Relaxed structures from a DFT study of the reaction O-Ru(C5H5)* + O3 → O-Ru(C5H5O3)* (oxidant's insertion; following O-H* + RuCp2 → O-Ru(C5H5)* + CpH; the grafted Ru is bonded to one O and one OH of the surface) on α-cristobalite SiO2(101) with 4.9 single silanols per nm²

They can include metastable forms and reference structures, such as a clean host or a free molecule. Learned potentials proposed many of the starting structures, and made any amorphous part.

A slab (C5H20O67RuSi32), relaxed in r2SCAN+rVV10 with the first 40 atoms held:
125
Lattice="12.8567 0 0 -2.0524 12.6918 0 0 0 27.5" pbc="T T F"
H 7.08 2.814 6
H 3.353 5.987 6
H -0.375 9.16 6
H 8.755 12.333 6
H 1.73 0.184 6.474
H 10.859 3.357 6.474
H 7.132 6.53 6.474
H 3.405 9.703 6.474
O 5.86 1.102 7.332
O 2.133 4.275 7.332
O 11.262 7.448 7.332
O 7.535 10.621 7.332
Si 6.589 2.542 7.355
Si 2.862 5.715 7.355
Si -0.866 8.888 7.355
Si 8.264 12.061 7.355
Si 2.254 0.295 7.843
O 9.267 0.518 7.773
Si 11.383 3.467 7.843
O 5.539 3.691 7.773
Si 7.656 6.64 7.843
O 1.812 6.864 7.773
Si 3.929 9.813 7.843
O 10.941 10.037 7.773
O 0 2.816 7.898
O 9.129 5.989 7.898
O 5.402 9.162 7.898
O 1.675 12.335 7.898
Si 5.232 0.017 8.345
O 2.383 1.84 8.29
Si 1.505 3.19 8.345
O 11.512 5.013 8.29
Si 10.634 6.363 8.345
O 7.785 8.186 8.29
Si 6.907 9.536 8.345
O 4.058 11.358 8.29
O 7.806 2.577 8.414
O 4.078 5.75 8.414
O 0.351 8.923 8.414
O 9.481 12.096 8.414
Si 1.648 8.07 8.837
Si 9.106 1.718 8.852
O 10.407 2.675 8.864
Si 5.379 4.894 8.86
O 6.68 5.851 8.863
O 2.957 9.015 8.865
Si 10.782 11.235 8.854
O -0.777 12.196 8.861
O 5.259 0.644 9.828
O 1.498 3.824 9.835
O 10.644 7.005 9.824
O 6.947 10.164 9.825
O 8.919 1.133 10.347
O 1.415 7.492 10.321
O 10.613 10.632 10.341
O 5.204 4.369 10.382
Si 4.587 0.439 11.277
O 0.095 2.169 11.305
Si 0.861 3.593 11.302
O 9.199 5.344 11.255
Si 9.979 6.763 11.27
O 5.511 8.526 11.303
Si 6.292 9.949 11.273
O 1.687 11.759 11.295
O 5.252 11.153 11.549
O 3.622 1.694 11.582
O 8.962 7.969 11.616
O -0.154 4.797 11.671
Si 1.946 7.71 11.826
Si 9.42 1.343 11.875
Si 5.679 4.555 11.924
Si -1.738 10.836 11.871
O 3.401 7.024 11.985
O 10.883 0.714 12.104
O 2.177 9.294 12.139
O -0.269 10.207 12.109
O 9.525 2.909 12.242
O 7.147 3.939 12.161
O -1.629 12.407 12.219
Si 4.901 7.459 12.348
O 5.771 0.445 12.386
Si 12.43 1.078 12.395
O 2.043 3.634 12.41
Si 8.704 4.29 12.391
O 5.787 6.121 12.351
O 11.143 6.78 12.391
O 7.448 9.985 12.396
Si 1.26 10.658 12.424
Si 5.041 12.267 12.699
O 8.36 0.567 12.83
Si 3.364 2.77 12.762
Si -0.372 5.968 12.773
O 0.901 6.964 12.797
Si 8.764 9.106 12.76
O 10.058 10.07 12.825
O 4.624 3.781 12.873
O 4.834 8.181 13.842
O -0.266 1.668 13.894
O 8.938 4.942 13.862
O 1.674 11.09 13.896
O 4.822 11.359 14.045
O 3.028 2.014 14.16
H 9.825 4.868 14.236
O 8.398 8.43 14.189
H 5.667 8.504 14.213
H 3.452 1.168 14.344
H 0.629 1.722 14.25
O -0.69 5.387 14.253
Ru 3.068 9.595 14.318
H 8.832 7.608 14.436
H 0.014 5.074 14.826
H 4.642 11.775 14.891
H 2.881 6.486 15.013
H 0.725 8.167 14.981
C 1.734 8.344 15.334
C 2.574 7.186 15.795
C 2.094 9.513 16.091
H 4.75 7.528 16.273
H 1.462 10.359 16.322
C 3.484 9.358 16.387
C 3.757 7.876 16.558
O 1.965 6.363 16.802
H 4.049 10.067 16.984
O 3.595 7.413 17.907
O 2.18 7.153 17.989

A slab (C5H20O67RuSi32), relaxed in r2SCAN+rVV10 with the first 40 atoms held:
125
Lattice="12.8567 0 0 -2.0524 12.6918 0 0 0 27.5" pbc="T T F"
H 7.08 2.814 6
H 3.353 5.987 6
H -0.375 9.16 6
H 8.755 12.333 6
H 1.73 0.184 6.474
H 10.859 3.357 6.474
H 7.132 6.53 6.474
H 3.405 9.703 6.474
O 5.86 1.102 7.332
O 2.133 4.275 7.332
O 11.262 7.448 7.332
O 7.535 10.621 7.332
Si 6.589 2.542 7.355
Si 2.862 5.715 7.355
Si -0.866 8.888 7.355
Si 8.264 12.061 7.355
Si 2.254 0.295 7.843
O 9.267 0.518 7.773
Si 11.383 3.467 7.843
O 5.539 3.691 7.773
Si 7.656 6.64 7.843
O 1.812 6.864 7.773
Si 3.929 9.813 7.843
O 10.941 10.037 7.773
O 0 2.816 7.898
O 9.129 5.989 7.898
O 5.402 9.162 7.898
O 1.675 12.335 7.898
Si 5.232 0.017 8.345
O 2.383 1.84 8.29
Si 1.505 3.19 8.345
O 11.512 5.013 8.29
Si 10.634 6.363 8.345
O 7.785 8.186 8.29
Si 6.907 9.536 8.345
O 4.058 11.358 8.29
O 7.806 2.577 8.414
O 4.078 5.75 8.414
O 0.351 8.923 8.414
O 9.481 12.096 8.414
Si 1.648 8.069 8.84
Si 9.107 1.719 8.852
O 10.407 2.676 8.864
Si 5.379 4.894 8.86
O 6.68 5.85 8.863
O 2.957 9.015 8.865
Si 10.782 11.236 8.855
O -0.777 12.197 8.861
O 5.247 0.643 9.829
O 1.511 3.826 9.831
O 10.642 7.009 9.822
O 6.941 10.162 9.827
O 8.924 1.139 10.35
O 1.415 7.492 10.326
O 10.614 10.639 10.345
O 5.201 4.371 10.382
O 9.182 5.356 11.246
Si 4.576 0.441 11.279
O 0.086 2.172 11.281
Si 0.855 3.595 11.286
Si 9.966 6.774 11.263
O 5.482 8.538 11.303
Si 6.275 9.955 11.271
O 1.684 11.757 11.312
O 5.245 11.17 11.538
O 3.607 1.695 11.583
O -0.163 4.803 11.631
O 8.952 7.983 11.603
Si 1.927 7.704 11.84
Si 9.414 1.359 11.88
Si 5.667 4.564 11.925
Si -1.749 10.844 11.879
O 3.384 7.025 12.013
O 10.879 0.74 12.127
O -0.282 10.219 12.13
O 9.512 2.927 12.243
O 7.135 3.952 12.173
O 2.154 9.286 12.16
O -1.642 12.417 12.228
O 5.774 6.131 12.348
O 5.765 0.461 12.384
Si 12.431 1.096 12.391
O 2.022 3.636 12.41
Si 8.692 4.309 12.39
O 11.128 6.789 12.387
Si 4.886 7.469 12.356
O 7.428 9.986 12.399
Si 1.251 10.659 12.444
Si -0.396 5.953 12.75
Si 5.034 12.281 12.692
O 8.352 0.58 12.83
Si 3.348 2.777 12.759
O 0.875 6.953 12.801
Si 8.748 9.111 12.755
O 10.036 10.082 12.825
O 4.607 3.789 12.869
O -0.224 1.716 13.876
O 8.939 4.971 13.854
O 4.844 8.192 13.85
O 1.67 11.091 13.915
O 4.813 11.367 14.033
H 0.675 1.706 14.227
O 3.006 2.024 14.159
H 9.838 4.916 14.205
O -0.738 5.322 14.206
O 8.387 8.419 14.178
H 5.686 8.517 14.202
Ru 3.078 9.604 14.332
H 3.451 1.194 14.362
H 8.791 7.574 14.397
H -0.122 4.72 14.631
H 4.659 11.774 14.889
H 0.84 8.024 15.055
H 3.1 6.493 15.159
C 1.833 8.29 15.394
C 2.752 7.211 15.904
C 2.111 9.506 16.107
H 4.904 7.725 16.345
H 1.422 10.313 16.311
C 3.511 9.462 16.402
C 3.891 8.013 16.627
O 2.196 6.408 16.955
H 4.021 10.23 16.975
O 3.775 7.596 17.994
O 2.375 7.26 18.102

A slab (C5H20O67RuSi32, net moment 2 μB), relaxed in r2SCAN+rVV10 with the first 40 atoms held:
125
Lattice="12.8567 0 0 -2.0524 12.6918 0 0 0 27.5" pbc="T T F"
H 7.08 2.814 6
H 3.353 5.987 6
H -0.375 9.16 6
H 8.755 12.333 6
H 1.73 0.184 6.474
H 10.859 3.357 6.474
H 7.132 6.53 6.474
H 3.405 9.703 6.474
O 5.86 1.102 7.332
O 2.133 4.275 7.332
O 11.262 7.448 7.332
O 7.535 10.621 7.332
Si 6.589 2.542 7.355
Si 2.862 5.715 7.355
Si -0.866 8.888 7.355
Si 8.264 12.061 7.355
Si 2.254 0.295 7.843
O 9.267 0.518 7.773
Si 11.383 3.467 7.843
O 5.539 3.691 7.773
Si 7.656 6.64 7.843
O 1.812 6.864 7.773
Si 3.929 9.813 7.843
O 10.941 10.037 7.773
O 0 2.816 7.898
O 9.129 5.989 7.898
O 5.402 9.162 7.898
O 1.675 12.335 7.898
Si 5.232 0.017 8.345
O 2.383 1.84 8.29
Si 1.505 3.19 8.345
O 11.512 5.013 8.29
Si 10.634 6.363 8.345
O 7.785 8.186 8.29
Si 6.907 9.536 8.345
O 4.058 11.358 8.29
O 7.806 2.577 8.414
O 4.078 5.75 8.414
O 0.351 8.923 8.414
O 9.481 12.096 8.414
Si 9.103 1.719 8.85
Si 1.653 8.07 8.843
O 10.407 2.673 8.866
Si 5.377 4.889 8.854
O 6.679 5.847 8.864
O 2.957 9.02 8.863
Si 10.78 11.236 8.852
O -0.778 12.194 8.862
O 5.301 0.678 9.807
O 1.494 3.809 9.844
O 10.664 6.986 9.833
O 6.91 10.179 9.829
O 8.901 1.14 10.347
O 5.177 4.311 10.35
O 1.472 7.501 10.341
O 10.581 10.641 10.34
O 1.726 11.689 11.101
Si 4.574 0.397 11.212
O 9.209 5.313 11.244
O 0.067 2.179 11.326
Si 0.877 3.582 11.322
Si 10.004 6.725 11.277
O 5.532 8.473 11.262
Si 6.282 9.908 11.284
O 3.574 1.618 11.526
O 8.984 7.933 11.616
O -0.102 4.811 11.707
O 5.233 11.08 11.673
Si 9.411 1.332 11.871
Si 5.66 4.481 11.887
Si 1.957 7.769 11.858
Si 11.097 10.845 11.864
O 10.864 0.685 12.089
O 7.143 3.88 12.094
O 3.41 7.115 12.134
O -0.285 10.233 12.073
O 2.112 9.332 12.219
O -1.654 12.412 12.228
O 9.525 2.89 12.273
O 5.766 6.044 12.284
Si 1.246 10.718 12.332
O 5.733 0.395 12.353
Si 12.4 1.079 12.401
O 2.061 3.564 12.424
Si 8.682 4.264 12.367
O 11.147 6.727 12.418
Si 4.967 7.438 12.379
O 7.462 9.952 12.389
Si 3.369 2.666 12.746
Si 8.777 9.074 12.747
Si 5.012 12.283 12.723
O 8.353 0.548 12.83
O 4.637 3.675 12.842
Si -0.329 5.974 12.814
O 0.891 7.037 12.826
O 10.059 10.052 12.83
O 1.566 11.489 13.691
O 8.869 4.942 13.839
O 12.504 1.647 13.912
O 5.159 8.108 13.857
H 3.294 0.883 14.081
O 3.104 1.837 14.114
H 6.075 8.185 14.159
O 8.406 8.378 14.175
O 4.717 11.649 14.239
H 0.522 1.852 14.259
H 9.711 4.782 14.279
O -0.523 5.361 14.298
H 8.786 7.512 14.355
H 2.672 7.379 14.608
H 5.492 11.504 14.791
H 0.515 9.047 14.922
H 0.081 5.643 14.997
Ru 2.886 10.498 14.973
C 2.276 7.772 15.541
C 1.462 9.04 15.451
O 1.543 6.684 16.121
H 4.378 7.841 16.309
C 3.364 8.109 16.6
C 1.756 9.873 16.572
C 3.126 9.567 16.898
H 1.101 10.597 17.04
O 1.644 6.997 17.539
O 3.05 7.201 17.684
H 3.648 10.041 17.721

A slab (C5H20O67RuSi32, net moment 2 μB), relaxed in r2SCAN+rVV10 with the first 40 atoms held:
125
Lattice="12.8567 0 0 -2.0524 12.6918 0 0 0 27.5" pbc="T T F"
H 7.08 2.814 6
H 3.353 5.987 6
H -0.375 9.16 6
H 8.755 12.333 6
H 1.73 0.184 6.474
H 10.859 3.357 6.474
H 7.132 6.53 6.474
H 3.405 9.703 6.474
O 5.86 1.102 7.332
O 2.133 4.275 7.332
O 11.262 7.448 7.332
O 7.535 10.621 7.332
Si 6.589 2.542 7.355
Si 2.862 5.715 7.355
Si -0.866 8.888 7.355
Si 8.264 12.061 7.355
Si 2.254 0.295 7.843
O 9.267 0.518 7.773
Si 11.383 3.467 7.843
O 5.539 3.691 7.773
Si 7.656 6.64 7.843
O 1.812 6.864 7.773
Si 3.929 9.813 7.843
O 10.941 10.037 7.773
O 0 2.816 7.898
O 9.129 5.989 7.898
O 5.402 9.162 7.898
O 1.675 12.335 7.898
Si 5.232 0.017 8.345
O 2.383 1.84 8.29
Si 1.505 3.19 8.345
O 11.512 5.013 8.29
Si 10.634 6.363 8.345
O 7.785 8.186 8.29
Si 6.907 9.536 8.345
O 4.058 11.358 8.29
O 7.806 2.577 8.414
O 4.078 5.75 8.414
O 0.351 8.923 8.414
O 9.481 12.096 8.414
Si 9.103 1.719 8.85
Si 1.653 8.07 8.843
O 10.407 2.673 8.866
Si 5.377 4.89 8.854
O 6.679 5.847 8.864
O 2.957 9.02 8.863
Si 10.78 11.236 8.853
O -0.778 12.194 8.862
O 5.299 0.676 9.808
O 1.493 3.809 9.843
O 10.663 6.986 9.833
O 6.912 10.181 9.828
O 8.9 1.14 10.347
O 1.472 7.496 10.339
O 10.583 10.641 10.341
O 5.177 4.312 10.35
O 1.72 11.692 11.11
Si 4.573 0.398 11.216
O 9.209 5.312 11.243
O 0.069 2.178 11.326
Si 0.876 3.582 11.322
Si 10.004 6.724 11.277
O 5.529 8.475 11.256
Si 6.28 9.908 11.281
O 3.578 1.623 11.53
O 8.983 7.932 11.617
O -0.105 4.809 11.707
O 5.232 11.081 11.667
Si 9.411 1.332 11.871
Si 5.662 4.485 11.887
Si 1.957 7.766 11.855
Si 11.098 10.844 11.866
O 10.864 0.685 12.086
O 7.143 3.882 12.095
O 3.41 7.111 12.13
O -0.286 10.231 12.079
O 2.113 9.329 12.212
O -1.654 12.411 12.231
O 9.524 2.889 12.274
O 5.769 6.049 12.283
Si 1.247 10.714 12.337
O 5.733 0.394 12.356
Si 12.401 1.079 12.401
O 2.06 3.568 12.424
Si 8.683 4.265 12.368
O 11.147 6.727 12.418
Si 4.966 7.441 12.375
O 7.459 9.95 12.389
Si 3.37 2.673 12.748
Si 8.774 9.074 12.747
Si 5.013 12.281 12.722
O 8.354 0.546 12.83
O 4.637 3.682 12.843
Si -0.329 5.973 12.813
O 0.892 7.035 12.823
O 10.057 10.052 12.83
O 1.574 11.472 13.701
O 8.87 4.943 13.839
O 12.501 1.648 13.911
O 5.156 8.117 13.851
H 3.302 0.897 14.095
O 3.104 1.849 14.118
H 6.071 8.197 14.154
O 8.402 8.379 14.175
O 4.723 11.638 14.235
H 0.518 1.854 14.261
H 9.712 4.784 14.279
O -0.526 5.363 14.298
H 8.781 7.512 14.355
H 2.68 7.338 14.599
H 5.5 11.496 14.785
H 0.532 9.017 14.922
H 0.085 5.635 14.995
Ru 2.905 10.467 14.964
C 1.482 9.007 15.445
C 2.291 7.735 15.534
O 1.555 6.652 16.119
H 4.397 7.797 16.292
C 3.386 8.07 16.587
C 1.784 9.838 16.565
C 3.155 9.528 16.884
H 1.132 10.562 17.038
O 1.665 6.967 17.537
O 3.073 7.164 17.673
H 3.682 10.001 17.705

A slab (C5H20O67RuSi32), relaxed in r2SCAN+rVV10 with the first 40 atoms held:
125
Lattice="12.8567 0 0 -2.0524 12.6918 0 0 0 27.5" pbc="T T F"
H 7.08 2.814 6
H 3.353 5.987 6
H -0.375 9.16 6
H 8.755 12.333 6
H 1.73 0.184 6.474
H 10.859 3.357 6.474
H 7.132 6.53 6.474
H 3.405 9.703 6.474
O 5.86 1.102 7.332
O 2.133 4.275 7.332
O 11.262 7.448 7.332
O 7.535 10.621 7.332
Si 6.589 2.542 7.355
Si 2.862 5.715 7.355
Si -0.866 8.888 7.355
Si 8.264 12.061 7.355
Si 2.254 0.295 7.843
O 9.267 0.518 7.773
Si 11.383 3.467 7.843
O 5.539 3.691 7.773
Si 7.656 6.64 7.843
O 1.812 6.864 7.773
Si 3.929 9.813 7.843
O 10.941 10.037 7.773
O 0 2.816 7.898
O 9.129 5.989 7.898
O 5.402 9.162 7.898
O 1.675 12.335 7.898
Si 5.232 0.017 8.345
O 2.383 1.84 8.29
Si 1.505 3.19 8.345
O 11.512 5.013 8.29
Si 10.634 6.363 8.345
O 7.785 8.186 8.29
Si 6.907 9.536 8.345
O 4.058 11.358 8.29
O 7.806 2.577 8.414
O 4.078 5.75 8.414
O 0.351 8.923 8.414
O 9.481 12.096 8.414
Si 9.111 1.724 8.838
Si 10.769 11.234 8.848
O 10.407 2.682 8.863
Si 5.376 4.891 8.858
O 6.679 5.846 8.864
Si 1.651 8.068 8.862
O 2.958 9.018 8.86
O -0.778 12.184 8.864
O 1.5 3.815 9.833
O 10.65 7.012 9.82
O 6.958 10.161 9.828
O 5.318 0.603 9.862
O 8.942 1.138 10.33
O 10.459 10.646 10.316
O 5.177 4.317 10.357
O 1.475 7.539 10.38
O 1.665 11.618 11.072
Si 4.539 0.296 11.241
O 9.135 5.39 11.219
O 5.479 8.498 11.238
O 0.017 2.188 11.28
Si 0.846 3.581 11.289
Si 9.964 6.78 11.255
Si 6.285 9.897 11.257
O 3.614 1.563 11.589
O -0.126 4.817 11.65
O 8.961 7.999 11.595
O 5.294 11.139 11.572
Si 10.99 10.85 11.829
Si 9.395 1.418 11.854
Si 5.625 4.508 11.906
Si 1.894 7.795 11.93
O -0.418 10.174 11.933
O 7.114 3.935 12.147
O 10.821 0.759 12.193
O 9.521 2.983 12.192
O 3.373 7.215 12.219
O -1.717 12.417 12.173
O 5.693 6.074 12.297
O 1.943 9.351 12.342
Si 1.058 10.72 12.317
Si 12.389 1.104 12.395
O 2.034 3.545 12.384
Si 8.658 4.337 12.361
O 11.113 6.768 12.388
Si 4.94 7.494 12.407
O 7.4 9.942 12.423
O 5.613 0.115 12.515
Si 5.095 12.248 12.709
O 8.235 0.72 12.755
Si 3.34 2.661 12.755
O 4.602 3.675 12.843
Si -0.4 5.956 12.772
Si 8.731 9.089 12.771
O 0.852 6.97 12.857
O 9.981 10.103 12.853
O 1.033 11.658 13.613
O 8.902 4.99 13.83
O 5.262 8.2 13.844
O -0.211 1.696 13.882
H 3.099 0.913 14.125
O 3.01 1.886 14.14
H 0.704 1.704 14.194
H 9.799 4.921 14.184
O -0.78 5.298 14.208
H 6.164 8.078 14.176
O 8.368 8.364 14.18
O 5.057 11.548 14.215
H 5.322 10.617 14.276
H 8.856 7.576 14.44
Ru 2.883 11.658 14.474
H -0.16 4.714 14.651
H 0.677 9.194 14.772
H 3.341 9.011 15.266
C 2.672 9.831 15.504
C 1.194 9.569 15.655
H -0.197 11.333 15.68
C 0.645 10.914 16.226
C 1.877 11.782 16.312
C 3.031 10.932 16.352
O 0.897 8.618 16.685
H 3.882 0.053 16.809
H 3.969 11.114 16.861
O 0.128 10.547 17.51
O 0.967 9.433 17.875

A slab (C5H20O67RuSi32), relaxed in r2SCAN+rVV10 with the first 40 atoms held:
125
Lattice="12.8567 0 0 -2.0524 12.6918 0 0 0 27.5" pbc="T T F"
H 7.08 2.814 6
H 3.353 5.987 6
H -0.375 9.16 6
H 8.755 12.333 6
H 1.73 0.184 6.474
H 10.859 3.357 6.474
H 7.132 6.53 6.474
H 3.405 9.703 6.474
O 5.86 1.102 7.332
O 2.133 4.275 7.332
O 11.262 7.448 7.332
O 7.535 10.621 7.332
Si 6.589 2.542 7.355
Si 2.862 5.715 7.355
Si -0.866 8.888 7.355
Si 8.264 12.061 7.355
Si 2.254 0.294 7.843
O 9.266 0.518 7.774
Si 11.383 3.467 7.843
O 5.539 3.691 7.774
Si 7.656 6.64 7.843
O 1.812 6.864 7.774
Si 3.929 9.813 7.843
O 10.942 10.037 7.774
O 0 2.816 7.898
O 9.129 5.989 7.898
O 5.402 9.162 7.898
O 1.675 12.335 7.898
Si 5.232 0.017 8.345
O 2.383 1.84 8.29
Si 1.505 3.19 8.345
O 11.512 5.013 8.29
Si 10.634 6.363 8.345
O 7.785 8.186 8.29
Si 6.907 9.536 8.345
O 4.058 11.358 8.29
O 7.806 2.577 8.414
O 4.078 5.75 8.414
O 0.351 8.923 8.414
O 9.48 12.096 8.414
Si 1.655 8.073 8.846
Si 9.102 1.717 8.855
O 10.407 2.67 8.866
Si 5.377 4.89 8.855
O 6.68 5.847 8.865
O 2.958 9.022 8.862
Si 10.777 11.237 8.853
O -0.777 12.191 8.863
O 5.297 0.668 9.814
O 1.478 3.803 9.847
O 10.66 6.985 9.832
O 6.947 10.184 9.819
O 8.882 1.138 10.349
O 10.56 10.647 10.34
O 5.176 4.319 10.352
O 1.489 7.529 10.357
O 1.728 11.675 11.115
Si 4.578 0.387 11.225
O 5.548 8.454 11.205
O 0.068 2.147 11.328
Si 0.866 3.557 11.325
O 9.251 5.279 11.256
Si 10.014 6.709 11.281
Si 6.292 9.892 11.254
O 3.577 1.604 11.546
O 8.97 7.897 11.623
O 5.231 11.059 11.606
O -0.13 4.766 11.734
Si 9.375 1.294 11.884
Si 5.663 4.487 11.889
Si 1.965 7.773 11.882
Si 11.068 10.834 11.868
O 10.838 0.655 12.073
O 7.147 3.891 12.092
O -0.309 10.223 12.051
O 3.433 7.16 12.158
O 9.495 2.847 12.307
O 5.77 6.049 12.295
O 2.073 9.331 12.305
Si 1.209 10.718 12.333
O -1.684 12.393 12.263
O 5.726 0.366 12.375
Si 12.366 1.064 12.405
O 2.058 3.552 12.417
Si 8.691 4.244 12.379
O 11.175 6.75 12.403
Si 4.999 7.458 12.366
O 7.448 9.926 12.385
Si 8.759 9.044 12.747
Si 4.989 12.206 12.717
O 8.322 0.488 12.828
Si 3.372 2.669 12.753
O 4.637 3.681 12.839
Si -0.329 5.952 12.819
O 0.915 6.988 12.82
O 10.044 10.019 12.829
O 1.444 11.517 13.7
O 8.881 4.936 13.844
O 5.267 8.177 13.812
O 12.433 1.655 13.908
H 3.232 0.9 14.091
O 3.121 1.864 14.136
H 6.18 8.115 14.132
O 4.652 11.425 14.146
O 8.381 8.346 14.173
H 0.423 1.953 14.255
H 9.718 4.763 14.29
O -0.525 5.346 14.305
H 5.146 10.6 14.256
H 8.771 7.484 14.356
H 0.528 8.53 14.596
H 2.86 7.654 14.664
H -0.216 5.889 15.048
Ru 2.607 10.734 15.152
C 2.449 7.964 15.623
C 0.983 8.504 15.585
O 0.238 7.485 16.292
C 3.22 9.061 16.318
C 1.088 9.843 16.263
O 2.338 6.741 16.372
H 0.197 10.405 16.518
H 4.254 8.899 16.602
C 2.315 9.91 17.019
O 1.222 7.001 17.236
H 2.512 10.504 17.902

A slab (C5H20O67RuSi32, net moment 2 μB), relaxed in r2SCAN+rVV10 with the first 40 atoms held:
125
Lattice="12.8567 0 0 -2.0524 12.6918 0 0 0 27.5" pbc="T T F"
H 7.08 2.814 6
H 3.353 5.987 6
H -0.375 9.16 6
H 8.755 12.333 6
H 1.73 0.184 6.474
H 10.859 3.357 6.474
H 7.132 6.53 6.474
H 3.405 9.703 6.474
O 5.86 1.102 7.332
O 2.133 4.275 7.332
O 11.262 7.448 7.332
O 7.535 10.621 7.332
Si 6.589 2.542 7.355
Si 2.862 5.715 7.355
Si -0.866 8.888 7.355
Si 8.264 12.061 7.355
Si 2.254 0.294 7.843
O 9.266 0.518 7.774
Si 11.383 3.467 7.843
O 5.539 3.691 7.774
Si 7.656 6.64 7.843
O 1.812 6.864 7.774
Si 3.929 9.813 7.843
O 10.942 10.037 7.774
O 0 2.816 7.898
O 9.129 5.989 7.898
O 5.402 9.162 7.898
O 1.675 12.335 7.898
Si 5.232 0.017 8.345
O 2.383 1.84 8.29
Si 1.505 3.19 8.345
O 11.512 5.013 8.29
Si 10.634 6.363 8.345
O 7.785 8.186 8.29
Si 6.907 9.536 8.345
O 4.058 11.358 8.29
O 7.806 2.577 8.414
O 4.078 5.75 8.414
O 0.351 8.923 8.414
O 9.48 12.096 8.414
Si 1.655 8.073 8.847
Si 9.102 1.717 8.855
O 10.407 2.67 8.866
Si 5.377 4.89 8.855
O 6.68 5.846 8.865
O 2.959 9.022 8.862
Si 10.776 11.237 8.852
O -0.777 12.191 8.864
O 5.299 0.667 9.814
O 1.479 3.802 9.848
O 10.66 6.982 9.834
O 6.95 10.183 9.819
O 8.881 1.138 10.349
O 10.556 10.645 10.339
O 5.171 4.321 10.353
O 1.488 7.539 10.361
O 1.73 11.669 11.106
Si 4.578 0.381 11.222
O 5.554 8.446 11.201
O 0.064 2.146 11.327
Si 0.866 3.554 11.326
O 9.255 5.272 11.257
Si 10.017 6.703 11.282
Si 6.294 9.886 11.252
O 3.577 1.597 11.542
O 8.97 7.89 11.625
O 5.229 11.049 11.601
O -0.126 4.765 11.735
Si 9.372 1.289 11.886
Si 5.659 4.483 11.889
Si 1.963 7.781 11.886
Si 11.065 10.832 11.866
O -0.312 10.222 12.045
O 10.836 0.654 12.076
O 7.144 3.889 12.085
O 3.432 7.168 12.159
O 9.488 2.842 12.315
O 5.763 6.043 12.304
O 2.07 9.337 12.321
Si 1.203 10.726 12.332
O -1.687 12.391 12.261
O 5.725 0.356 12.374
Si 12.365 1.062 12.405
O 2.058 3.544 12.418
Si 8.686 4.24 12.378
O 11.175 6.744 12.406
Si 5 7.457 12.366
O 7.448 9.921 12.384
Si 8.76 9.039 12.746
Si 4.987 12.195 12.714
O 8.32 0.477 12.827
Si 3.372 2.659 12.753
O 4.636 3.672 12.839
Si -0.326 5.949 12.821
O 0.915 6.99 12.822
O 10.043 10.015 12.828
O 1.431 11.538 13.692
O 8.869 4.935 13.844
O 5.27 8.183 13.809
O 12.436 1.652 13.908
H 3.23 0.882 14.078
O 3.121 1.847 14.132
H 6.184 8.12 14.128
O 4.654 11.405 14.139
O 8.381 8.34 14.173
H 5.148 10.578 14.24
H 0.43 1.938 14.256
H 9.697 4.746 14.3
O -0.518 5.341 14.307
H 8.761 7.472 14.348
H 0.53 8.476 14.636
H 2.871 7.621 14.656
H -0.194 5.869 15.054
Ru 2.595 10.704 15.129
C 2.478 7.93 15.623
C 1.006 8.456 15.616
O 0.286 7.434 16.341
C 3.252 9.038 16.298
C 1.114 9.799 16.285
O 2.396 6.71 16.378
H 4.294 8.893 16.558
H 0.226 10.358 16.556
C 2.358 9.881 17.014
O 1.296 6.963 17.265
H 2.571 10.485 17.887
